First-principles data

Task: estimate the DFT (PBEsol) result for a single adatom of W on Ta(110) with one quarter of its top-layer sites taken by Sb (remark: not checked against measurements; the adatom is metastable, as it's lower once it enters or rearranges the surface; it may sink or react before it hops; the adatom is partly embedded, or the surface buckles under it; the added element's arrangement is assumed).
Answer: activation energy for adatom hopping along the easiest direction 1.316 eV